{"formula": "CH3CC surface species on a TaSi2(10-12) slab with silicon termination", "xc": "rev-vdW-DF2", "shortest interfacial C–Si bond, adsorbate C to surface Si [angstrom]": 1.87, "shortest interfacial C–Ta bond, adsorbate C to surface Ta [angstrom]": 2.33, "r_max(C–C), adsorbate-internal bonds [angstrom]": 1.51, "internal C-H bond length of the adsorbate [angstrom]": 1.10}